According to DFT-PBEsol, orthorhombic Ir₅Ni₃ in #65 has a volume of 12.8 Å³ per atom. According to DFT (r2SCAN), orthorhombic ordered In₀.₈₇₅Al₀.₁₂₅Sb in #38 (uniaxially strained by -1% along [010]) has a volume of 34.2 Å³ per atom.